Simulation summary

When NbSnS2Se2 in No. 164 is calculated with r2SCAN+D3(BJ), the cell parameter a is 3.583 angstrom, the c is 12.10 angstrom, the D_calc is 5.351 g cm⁻³, the ⟨dNN⟩ is 2.583 angstrom, the shortest center-to-vertex distance in the Nb coordination polyhedron is 2.616 angstrom and the longest Nb bond length in the first coordination shell is 2.616 angstrom.